Computed values

When a layer of adsorbed NH₃ on Si-terminated TiSi(210) (lattice parameters b < c < a) (0.97 nm² cell) is calculated with rev-vdW-DF2, the surface work function at 7.2 adsorbates/nm² is 2.16 eV, the layer-averaged Bader charge of the adsorbates at a surface density of 7.2 nm⁻² is -0.08 e, the surface work function at 8.2 adsorbates/nm² is 2.21 eV and the layer-averaged Bader charge of the adsorbates at a surface density of 8.2 nm⁻² is -0.10 e. We ran r2SCAN+rVV10 on Pd grown pseudomorphically on Au(111) (1 monolayer) and found that its Φ is 5.21 eV, its minimum interatomic distance between the first monolayer and substrate Au is 2.78 Å, its q_Bader per atom (first layer) is -0.01 e, its magnitude of the Hirshfeld spin moment per top-layer atom is 0.00 μ_B and its d-band center of the topmost atomic layer (EF = 0) is -1.51 eV. We ran rev-vdW-DF2 on an adlayer of acac on Si-terminated NiSi2(111) (1.54 nm² cell, acac: acetylacetonate) and found that its surface work function at 0.7 adsorbates/nm² is 3.86 eV, its layer-averaged Bader charge of the adsorbates at a surface density of 0.7 nm⁻² is -1.04 e, its surface work function at 1.3 adsorbates/nm² is 3.48 eV, its layer-averaged Bader charge of the adsorbates at a surface density of 1.3 nm⁻² is -1.16 e, its surface work function at 2.0 adsorbates/nm² is 3.20 eV and its layer-averaged Bader charge of the adsorbates at a surface density of 2.0 nm⁻² is -1.18 e. We ran rev-vdW-DF2 on an atomic Ti adlayer on Si-terminated C49-TiSi₂(021) (a < c < b) (1.36 nm² cell) (remark: lies above a mixture of thinner and denser layers in rev-vdW-DF2) and found that its surface work function at 8.8 adsorbates/nm² is 3.87 eV and its layer-averaged Bader charge of the adsorbates at a surface density of 8.8 nm⁻² is 0.60 e.